[MACE-MPA-0 (machine-learned potential)] Nb8Pd (I4/mmm): lowest optical phonon frequency at Γ (imaginary shown as negative) = 98.87 cm⁻¹
[MACE-MPA-0 (machine-learned potential)] BAl4PSb4 (R3m): lowest optical phonon frequency at Γ (imaginary shown as negative) = 38.89 cm⁻¹
[optB86b-vdW] Sc2RhNi (P4/mmm): lowest optical phonon frequency at Γ (imaginary shown as negative) = 126.3 cm⁻¹
[HISS] Ni3Sn (I4/mmm), -3% biaxial strain in the (110) plane: lowest optical phonon frequency at Γ (imaginary shown as negative) = 176.2 cm⁻¹
[MACE-MPA-0 (machine-learned potential)] IrAlS (Pmn2_1): lowest optical phonon frequency at Γ (imaginary shown as negative) = 69.12 cm⁻¹
[rVV10] In2Ga6Se7S (P3m1), +1% biaxial strain in the (0001) plane: lowest optical phonon frequency at Γ (imaginary shown as negative) = 11.72 cm⁻¹
[r2SCAN meta-GGA] HfTa2N (P4/nmm), at a pressure of 2 GPa: lowest optical phonon frequency at Γ (imaginary shown as negative) = 75.06 cm⁻¹
[r2SCAN meta-GGA] BaCaNi (P2_1/m), +1% uniaxial strain parallel to [100]: lowest optical phonon frequency at Γ (imaginary shown as negative) = 45.39 cm⁻¹